Computed values

compound, space group, case, method, result
Nb2S, #129, -, HSE12s, density of electronic states g(E) within roughly 0.4 eV on either side of the Fermi level 0.447 states/eV per atom
LaAlGe2, P-3m1, -, r²SCAN, phonon resistivity ρph perpendicular to c at room temperature 73.44 uOhm cm; c-axis resistivity due to electron-phonon scattering at room temperature 489.5 uOhm cm; λ 1.047; electronic MFP λe (T = 300 K) 2.777 nm
MgScCuSn, #216, at the lattice parameters of MgScPdSn, GGA-PBEsol, orientationally averaged unscreened plasma frequency 3.680 eV; orientation-averaged ρλ product 21.86 10⁻¹⁶ Ω m²
Ca2AlGaO5, #8, -, GGA-PBEsol, polycrystalline shear wave velocity 3.986 km/s; Debye temperature derived from elastic moduli 583.1 K
K2ZnZrS4, #10, -, WC, average volume per atom 22.2 Å^3/atom
In5P4Sb, I-4, -, PET-OMat-S (machine-learned potential), Voigt–Reuss–Hill shear modulus 28.49 GPa; Young's modulus (Voigt–Reuss–Hill average) 72.20 GPa; c11 83.46 GPa; c12 32.21 GPa; c13 39.13 GPa; c33 77.01 GPa
ordered ZnS0.5Te0.5, #115, "uniaxially strained by +1.6% along [001], zero transverse strain", PET-OMAD-S+D3(BJ) (machine-learned potential), energy difference ΔE with respect to the unstrained lattice 1.648 meV/atom; tension-positive uniaxial stress 1.436 GPa
Ba2SrPbSe4, #10, "(001) biaxial strain, ε∥ = +2.25%, ε⊥ = 0", r²SCAN, average nearest-neighbour interatomic distance 3.236 angstrom; minimum first-shell distance around Ba 3.325 angstrom; longest Ba bond length in the first coordination shell 3.330 angstrom
2H-SiC, #186, uniaxial strain ε = +1.6% along [1-100], r²SCAN, average lateral strain -0.196 %
WGeSi, #15, -, GGA-PBEsol, average volume per atom 14.1 Å^3/atom
MoPt3, #139, -, GGA-PBEsol, formation energy from the elements -0.30 eV atom⁻¹
Ca2HfZrSb2P2, #10, -, r²SCAN, mass per unit volume 5.484 g/cm³; average nearest-neighbour interatomic distance 2.828 angstrom; unit-cell parameter a 7.010 angstrom; unit-cell edge length b 4.042 angstrom; unit-cell parameter c 7.388 angstrom; lattice angle β of the conventional cell 108.6 °